Crystal & Symmetry & System & Functional & Remark & Result \\
\hline
InGaZnO₄ in the amorphous phase & - & O atom (bonded to 2 Ga and 1 Zn; 3.71 Å from the defect) at interstitial H (charge -1; as H on metal; nearest metals Zn at 1.6 Å, In at 1.9 Å, Zn at 2.5 Å, Ga at 3.5 Å and Ga at 3.5 Å) & r²SCAN & not checked against measurements; a learned potential made the glass; usually not the lowest form at this charge; without the cell's charged background, about 0.2 eV higher per unit of positive charge; with the core hole its sign may differ & initial-state O 1s binding-energy shift (relative to its element's mean in the defect-free film) -0.25 eV; initial-state O 1s binding-energy shift (relative to the same atom without the defect) -0.29 eV \\
ordered Hf₀.₅Zr₀.₅O₂ & Pc, No. 7 & Y atom occupying a Hf lattice site (YHf), polar orthorhombic phase, Hf and Zr in alternate (001) planes, charge +1, spin 1, about C1 symmetry, nucleus: O with 2 Hf at 2.06 to 2.12 Å and 1 Zr at 2.19 Å, 2.72 Å from the atom with the most spin & r2SCAN on HSE06 geometries & a lower, rearranged state exists; the defect's images may have set the spin's place; in a test radical the isotropic part was over 25% off the all-electron value & isotropic ¹⁷O hyperfine coupling a -4.23 MHz; axial ¹⁷O hyperfine coupling b (A∥ = a + 2b) -4.52 MHz \\
charge-compensated Ga-doped tetragonal ZrO₂ (P42/nmc) with Ga on 6.25% of cation sites and vacancies on 1.56% of O sites & - & in-plane cell vectors of the polar phase's (111) plane scaled by -3% biaxial strain, own orientation of lowest energy, one special quasi-random Zr₃₀Ga₂O₆₃ cell & r2SCAN+rVV10 & this method missed its lab check & energy relative to the antipolar Pbca film -59.7 meV per formula unit \\
bixbyite In2O3 & Ia-3 & Sn on In's site next to interstitial O, charge 0, spin 1/2, on the In site with 6 O at a mean 2.19 Å, about C1 symmetry, nucleus: In with 6 O at 2.12 to 2.28 Å, 2.53 Å from the atom with the most spin & PBEsol on HSE06 geometries & this charge is never the stable one & quadrupole coupling eQVzz/h of ¹¹⁵In 154 MHz; net spin on the atom (in its Voronoi cell) 0.005 electrons \\
bare Al(111) & - & band of the skeletal bend at C bonded to Al and O (mixed with the skeletal bend at Al bonded to 9 Al and C; motion of the slab's own bonds; one mode per cell) at the reacting site after the step Mo(CO)6 → Mo(CO)5* + CO*, 1.1 nm² cell & r2SCAN+rVV10 & such values missed their lab check in r2SCAN+rVV10; the product may have lower forms & harmonic wavenumber 302 cm-1 \\
ZnTe & F-43m & Cu on Zn's site, net spin 1 μB at charge 0 and 0 μB at charge -1 & DD-r2SCAN & - & mass-weighted displacement ΔQ between the charge states (0/-1) 1.91 amu^½ Å; largest displacement of an atom between the charge states (0/-1) 0.06 Å \\
monoclinic HfO₂ & - & Nb atom occupying a Hf lattice site complexed with a Si atom occupying a Hf lattice site (NbHf–SiHf), charge 0, spin 1/2, about C1 symmetry, nucleus: Hf with 7 O at 2.09 to 2.25 Å, 3.44 Å from the atom with the most spin & HSE06 & - & net spin on the atom (in its Voronoi cell) 0.005 electrons; net d spin on the atom (in its PAW sphere) 0.005 electrons \\
N₂ on CH₃/Ru(0001) at a precoverage of 5.9 CH₃/nm² & - & surface cell area 1.02 nm² & rev-vdW-DF2 & - & shortest bond from adsorbate N to surface Ru 1.94 Å; N-N bond length within the adsorbate 1.13 Å \\
anatase (TiO₂) & - & Zn atom occupying a Ti lattice site (ZnTi), in the q = 0 charge state & r²SCAN & metastable, as the same atoms form a lower defect & Bader charge of Ti (one atom 3.2 Å from the defect's centre) 2.29 e; Bader charge of Ti (mean over 3 atoms 3.7 Å from the defect's centre) 2.33 e; Bader charge of O (mean over 2 atoms 3.8 Å from the defect's centre) -1.17 e; Bader charge of O (one atom 4.0 Å from the defect's centre) -0.68 e \\
bare (0001)-oriented β-Si₃N₄ surface & - & F atom (bonded to Si of the surface; F-surface Si 1.59 Å; one of 3 alike) of reacted SF6 (split into F2S (on N) and 4 × F (on Si)), adsorbed at an areal density of 0.67/nm² & r2SCAN ΔSCF on r2SCAN+rVV10 geometries & its lab check passed, but had no case like this; the surface is metastable, as it has a lower form; other products may be lower & core-level F 1s binding energy (from the vacuum level of the adsorbate-free surface, calibrated to one measured line) 691.52 eV \\
aqueous reaction H2O + C6H10O3Si2 (SMILES O[Si](O)(O[SiH3])c1ccccc1) → SiH3(OH) + C6H8O3Si (SMILES O[Si](O)(O)c1ccccc1) & - & in pure water, 1 M undissociated molecules, continuum solvation only & ωB97M-V/C-PCM//B3LYP-D4 & checked against only a few measurements & Gibbs energy of reaction at 25 °C 5.8 kJ/mol \\
zinc-blende GaSb & F-43m & Si on Sb's site next to a vacancy of Sb, charge 0, atom: Ga with 1 Si at 2.39 Å and 2 Sb at 2.64 Å, 2.4 Å from the defect & PBEsol ΔSCF on r2SCAN geometries & such values missed their lab check, which had only other elements; one k-point can split like atoms by about 0.3 eV; less sure, as charge may have moved towards the hole & core-level Ga 2p binding-energy shift (relative to the perfect crystal) 0.18 eV \\